First-principles data

Formula & Space group & Functional & Mean Sr–neighbor distance (5 nearest neighbors) [Å] & Mean Ba–neighbor distance (5 nearest neighbors) [Å] \\
\hline
BaO6SbScSr & Cm & DFT-HSE06 & 2.743 & 2.797 \\